Q: What does r2SCAN+rVV10 give for H2O/4H-SiC(11-20) (bare) (coverage 0.93 per nm², reacted: split into OH (on Si) and H (on C), 1 O-H bond opened)?
A: The shortest bond from adsorbate O to surface Si is 1.65 Å and the shortest bond from adsorbate H to surface C is 1.09 Å.